Computed values

Calculations on SiH3(NSi2H6) adsorbed on non-crystalline Si₃N₄ with 4.3 surface NH₂ and 4.3 surface NH per square nanometer (1.16 nm² cell) with r²SCAN+rVV10 (remark: one patch of a glass that a learned potential made; the slab has a lower form) yield a nearest-neighbor distance from the molecule's Si to surface N of 2.56 Å, a maximum relative elongation of the molecule's Si–N bonds on adsorption of 3 % and a Bader charge of the adsorbate of -0.05 e.